monazite-type PuPO4: calculated and measured properties

Density: calculated: r2SCAN+U 7.59 g/cm³; r2SCAN 7.62 g/cm³ | measured: 7.55 g/cm³ (monoclinic)